DFT results

| Crystal | Space group | Method | Result |
|---|---|---|---|
| AgSbSeS | P4/mmm, #123 | r2SCAN meta-GGA | distance between the nearest silver and selenium atoms 2.79 Å; distance between the nearest antimony and sulfur atoms 2.79 Å |
| LaMnO₄ | P2₁/c, #14 | r2SCAN+U | distance between the nearest manganese and oxygen atoms 1.68 Å; distance between the nearest lanthanum and oxygen atoms 2.50 Å |
| K2Ti2O3Se2 | C2/m | r2SCAN meta-GGA | distance between the nearest titanium and oxygen atoms 1.87 Å; distance between the nearest titanium and selenium atoms 2.32 Å; distance between the nearest potassium and oxygen atoms 2.98 Å |
| Ti₂VW | F4̄3m, #216 | r2SCAN meta-GGA | Ti–Ti nearest-neighbor distance 2.73 Å; distance between the nearest titanium and vanadium atoms 2.73 Å; distance between the nearest titanium and tungsten atoms 2.73 Å |
| Hg₂SiS₄ | I4̄2m, #121 | r2SCAN+rVV10 | distance between the nearest silicon and sulfur atoms 2.13 Å; distance between the nearest mercury and sulfur atoms 2.55 Å |
| LaYPd₆ | P4/mmm, #123 | r2SCAN meta-GGA | Pd–Pd nearest-neighbor distance 2.89 Å; distance between the nearest yttrium and palladium atoms 2.89 Å; distance between the nearest lanthanum and palladium atoms 2.94 Å |
| PdAlF₆ | P1̄, #2 | r2SCAN meta-GGA | distance between the nearest aluminum and fluorine atoms 1.76 Å; distance between the nearest palladium and fluorine atoms 1.96 Å |
| Na2Ag3Zn | R-3m | r2SCAN meta-GGA | distance between the nearest silver and zinc atoms 2.71 Å; distance between the nearest sodium and silver atoms 3.16 Å |
| Ni₄PtIn | F4̄3m, #216 | r2SCAN meta-GGA | Ni–Ni nearest-neighbor distance 2.36 Å; distance between the nearest nickel and indium atoms 2.79 Å; distance between the nearest nickel and platinum atoms 2.79 Å |
| TaMnAl | R3̄m, #166 | r2SCAN meta-GGA | Mn–Mn nearest-neighbor distance 2.41 Å; distance between the nearest manganese and aluminum atoms 2.47 Å; Al–Al nearest-neighbor distance 2.50 Å; distance between the nearest tantalum and manganese atoms 2.90 Å; distance between the nearest tantalum and aluminum atoms 2.92 Å |
| K₂ZrTeS₂ | Cmcm, #63 | r2SCAN+rVV10 | distance between the nearest zirconium and sulfur atoms 2.52 Å; distance between the nearest zirconium and tellurium atoms 2.70 Å; distance between the nearest potassium and sulfur atoms 3.23 Å |
| CsIrO4 | I41/a | r2SCAN meta-GGA | distance between the nearest iridium and oxygen atoms 1.76 Å; distance between the nearest cesium and oxygen atoms 3.08 Å |
| VIrSi | Pnma, #62 | r2SCAN meta-GGA | distance between the nearest iridium and silicon atoms 2.35 Å; distance between the nearest vanadium and silicon atoms 2.63 Å |
| KPaSb₂ | R3̄m, #166 | r2SCAN+rVV10 | distance between the nearest protactinium and antimony atoms 3.06 Å; distance between the nearest potassium and antimony atoms 3.56 Å |
| CuSb₂Xe₂F₁₆ | P2₁/c, #14 | r2SCAN+U+rVV10 | distance between the nearest copper and fluorine atoms 1.87 Å; distance between the nearest antimony and fluorine atoms 1.88 Å; distance between the nearest xenon and fluorine atoms 1.94 Å |
| Mg₂Rh₅ZnAs₂ | P4/mbm, #127 | r2SCAN meta-GGA | distance between the nearest rhodium and arsenic atoms 2.39 Å; distance between the nearest magnesium and arsenic atoms 2.64 Å; distance between the nearest rhodium and zinc atoms 2.65 Å |